Computed values

La3Al2Sn2 (Immm), (010) surface, 9.1 Å film by HSE06 => work function φ 3.47 eV
hafnium uranium nitride (Hf3UN4) (Pm-3m) by PBEsol => v_L (polycrystal) 5.912 km s⁻¹, speed of sound (shear waves, polycrystal) 3.424 km s⁻¹, Debye temperature from elastic constants 493.9 K
intermetallic Nb4CoRh3 (Fmm2) by r2SCAN => formation energy per atom -0.29 eV per atom
SnPbSSe (C2/m) by PET-OMat-S (machine-learned potential) => volume 27.4 Å³/atom